Calculated properties

NaCuAlF₆ (space group C2/c, No. 15); r2SCAN+U; volume 12 Å³ per atom